Calculated properties

Calculations on CrB-type niobium monoboride with r2SCAN + SOC + Boltzmann transport (remark: the same calculation in r2SCAN missed its lab check) yield an a-axis phonon-limited resistivity at 373 K of 17.7 μΩ·cm, a phonon-limited electrical resistivity along b at 373 K of 12.3 μΩ·cm, a ρ_c(373 K), phonon-limited of 11.6 μΩ·cm and an average electrical resistivity over crystal directions at 373 K, phonon scattering only of 13.4 μΩ·cm.

With RPBE + Boltzmann transport, we obtain for Re2C in P63/mmc (remark: the same calculation in r2SCAN missed its lab check) an a-axis phonon-limited resistivity at 373 K of 15.8 μΩ·cm, a ρ_c(373 K), phonon-limited of 6.35 μΩ·cm and an average electrical resistivity over crystal directions at 373 K, phonon scattering only of 10.5 μΩ·cm.

With r2SCAN + SOC + Boltzmann transport, we obtain for Pt2CdZn in P4/mmm (remark: the same calculation in r2SCAN missed its lab check) an a-axis phonon-limited resistivity at 373 K of 5.54 μΩ·cm, a ρ_c(373 K), phonon-limited of 4.01 μΩ·cm and an average electrical resistivity over crystal directions at 373 K, phonon scattering only of 4.91 μΩ·cm.

Calculations on InCuPt₂ in P4/mmm with RPBE + Boltzmann transport (remark: the same calculation in r2SCAN missed its lab check) yield an a-axis phonon-limited resistivity at 373 K of 14.0 μΩ·cm, a ρ_c(373 K), phonon-limited of 8.12 μΩ·cm and an average electrical resistivity over crystal directions at 373 K, phonon scattering only of 11.3 μΩ·cm.

With r2SCAN + Boltzmann transport, we obtain for Os2Al3 in I4/mmm (remark: this method missed its lab check) an a-axis phonon-limited resistivity at 373 K of 13.0 μΩ·cm, a ρ_c(373 K), phonon-limited of 53.3 μΩ·cm and an average electrical resistivity over crystal directions at 373 K, phonon scattering only of 17.3 μΩ·cm.

With PBEsol + Boltzmann transport, we obtain for ScNiAl₂ in Cmcm (remark: the same calculation in r2SCAN missed its lab check) an a-axis phonon-limited resistivity at 373 K of 16.1 μΩ·cm, a phonon-limited electrical resistivity along b at 373 K of 28.9 μΩ·cm, a ρ_c(373 K), phonon-limited of 34.5 μΩ·cm and an average electrical resistivity over crystal directions at 373 K, phonon scattering only of 23.9 μΩ·cm.

Calculations on CaCu5-type Cu₅La with RPBE + Boltzmann transport (remark: the same calculation in r2SCAN missed its lab check) yield an a-axis phonon-limited resistivity at 373 K of 44.0 μΩ·cm, a ρ_c(373 K), phonon-limited of 17.7 μΩ·cm and an average electrical resistivity over crystal directions at 373 K, phonon scattering only of 29.4 μΩ·cm.

With r2SCAN + SOC + Boltzmann transport, we obtain for orthorhombic rhodium monosilicide (remark: the same calculation in r2SCAN missed its lab check) an a-axis phonon-limited resistivity at 373 K of 322 μΩ·cm, a phonon-limited electrical resistivity along b at 373 K of 33.4 μΩ·cm, a ρ_c(373 K), phonon-limited of 89.1 μΩ·cm and an average electrical resistivity over crystal directions at 373 K, phonon scattering only of 67.7 μΩ·cm.

With r2SCAN + Boltzmann transport, we obtain for Mg in I4/mmm (remark: in this method it relaxed into a higher symmetry; the lattice has imaginary phonons at 295 K in one or more functionals) an a-axis phonon-limited resistivity at 373 K of 4.25 μΩ·cm, a ρ_c(373 K), phonon-limited of 4.26 μΩ·cm and an average electrical resistivity over crystal directions at 373 K, phonon scattering only of 4.25 μΩ·cm.

With r2SCAN + SOC + Boltzmann transport, we obtain for Co₂YSi₂ in I4/mmm (remark: the same calculation in r2SCAN missed its lab check) an a-axis phonon-limited resistivity at 373 K of 21.9 μΩ·cm, a ρ_c(373 K), phonon-limited of 10.6 μΩ·cm and an average electrical resistivity over crystal directions at 373 K, phonon scattering only of 16.1 μΩ·cm.

Calculations on C40 NbSi2 in P6222 with r2SCAN + SOC + Boltzmann transport (remark: the same calculation in r2SCAN missed its lab check) yield an a-axis phonon-limited resistivity at 373 K of 53.5 μΩ·cm, a ρ_c(373 K), phonon-limited of 28.6 μΩ·cm and an average electrical resistivity over crystal directions at 373 K, phonon scattering only of 41.5 μΩ·cm.

Calculations on YIr2Si2 in I4/mmm with r2SCAN + Boltzmann transport (remark: this method missed its lab check) yield an a-axis phonon-limited resistivity at 373 K of 31.8 μΩ·cm, a ρ_c(373 K), phonon-limited of 14.2 μΩ·cm and an average electrical resistivity over crystal directions at 373 K, phonon scattering only of 22.5 μΩ·cm.